AlP (F-43m) with Si on 3.12% of the P sites (7.6×10²⁰ cm⁻³), periodic array of neutral dopants, at the undoped r2SCAN lattice, site symmetry -43m, no spin-orbit coupling by TASK on r2SCAN geometries (remark: not checked against measurements; another form is close in energy, and other methods may prefer it; its carriers are neither clearly free nor bound) -> mag. moment/dopant 0.99 μB, local magnetic moment of Si 0.15 μB, spin moment on the atoms adjacent to Si 0.07 μB
*CH₃CH₂I → *CH₂CH₂I + *H on Mo(110) predosed with fluorine to 10.7 atoms nm⁻², 1.12 nm² cell by harmonic transition-state theory on r2SCAN+rVV10//rev-vdW-DF2 (remark: the same calculation in rev-vdW-DF2 missed its lab check on clean surfaces' barriers; the layer has a lower arrangement that the search missed; the barrier may be too high, as the path starts above the reactants' lowest state; the layer rearranges into a higher form than its reference, and a lower one may exist) -> decadic logarithm of the forward rate coefficient in s⁻¹ at 200 °C 3.3, decadic logarithm of the forward rate coefficient in s⁻¹ at 300 °C 4.8, decadic logarithm of the forward rate coefficient in s⁻¹ at 400 °C 5.8
amorphous Si₂N₂O with 1.7 × 10¹⁴ NH₂/cm², 3.4 × 10¹⁴ OH/cm² and 3.4 × 10¹⁴ NH/cm², etch step (*N)(*O)2SiF + HF(g) + NH3(g) → (*N)(*O)SiF2 + *OH + NH3(g) (HF breaking the Si-O back bond, with NH3 as the proton's relay), at the Si that starts bonded to F at 1.59, O at 1.62, O at 1.62 and N at 1.70 Å, whose 1.62 Å bond breaks, 1.18 nm² cell by rev-vdW-DF2//r2SCAN+rVV10 (remark: not checked against measurements; its edge-sharing tetrahedra may be unusually reactive; one patch of a glass that a learned potential made; one site of one small amorphous model; the surface is metastable, as it has a lower form) -> reaction energy ΔE_r (free reactants → free products) -0.38 eV, adsorbed product complex energy with respect to the isolated reactants -1.24 eV, desorption energy of the gas-phase product 0.86 eV
reaction CoH(tmeda)Cl* → Co(tmeda)Cl* + H* on Co(0001), tmeda: tetramethylethylenediamine by optB88-vdW//rev-vdW-DF2 (remark: this method puts whole depositions too far uphill; a pose with a barely broken bond is lower) -> reaction energy for separately adsorbed reactants and products 0.08 eV
In-Ga-O in the amorphous phase (In:Ga at. ratio 1:5), O atom (bonded to 1 In and 2 Ga; 3.06 Å from the defect) at interstitial H (charge -1; as H on metal; nearest metals Ga at 1.9 Å, In at 1.9 Å, Ga at 3.0 Å, Ga at 3.2 Å and Ga at 3.5 Å) by HSE06 on r2SCAN geometries (remark: such values missed their lab check; a learned potential made the glass; usually not the lowest form at this charge) -> ¹⁷O quadrupole coupling C_Q (eQV_zz/h) 4.68 MHz
cubic OsSi (osmium monosilicide) (Pm3̄m, no. 221), freestanding (100) thin film (t = 1.91 nm), 13 atomic layers, both faces Si-terminated, 300 K, current along [010] by RPBE on rescaled r2SCAN geometries (remark: not checked against measurements; functionals differ widely on its moments) -> Sharvin conductance per unit width 16.0 G₀/nm, Sharvin conductance per unit cross section G_Sh/A 0.641 ×10¹⁵ S/m², ballistic conductance per unit area relative to bulk 1.40, conductivity relative to bulk at the same constant relaxation time 0.763
clean Pt(111), O atom (bonded to O, and to 2 Pt of the surface) of intact adsorbed O2, coverage 0.94 per nm² by r2SCAN ΔSCF on r2SCAN+rVV10 geometries (remark: not checked against measurements) -> XPS chemical shift of O 1s vs. O bonded to 2 H in H₂O(g) (adsorbate-free surface work function added) -2.82 eV, initial-state O 1s binding energy shift (vs. O bound to 2 H in gaseous H₂O, work function of the adsorbate-free surface added) 3.84 eV, final-state (FS) term of the O 1s CLS (ref. O bound to 2 H in H₂O gas, adsorbate-free surface WF added) -6.66 eV
Si₀.₅Ge₀.₅(100)-2×1 capped with one Cl per dimer atom, etch step H(g) → H (on its neighbour Si), with the surface's Si-Si parted (the first reaction of H• near the Si-Si back bond of (*GeCl)(*Si)2SiCl), near the site: one Si atom starts bonded to Si at 2.36, Si at 2.36, Si at 2.39, Ge at 2.41 Å, 1.22 nm² cell by transition-state theory on HSE06-D3(BJ)//r2SCAN+rVV10 (remark: this method missed its lab check on barriers; another bond may react more easily; one random arrangement of the alloy; semilocal DFT tends to lower or remove radicals' barriers; the saddle may be that of another motion) -> log10 of the rate per vacant site in s⁻¹ for barrier crossing from the gas phase, 1 Torr and 25 °C 4.5, log10 of the rate per vacant site in s⁻¹ for barrier crossing from the gas phase, 1 Torr and 250 °C 4.8, log10 of the rate per vacant site in s⁻¹ for barrier crossing from the gas phase, 1 Torr and 600 °C 5.0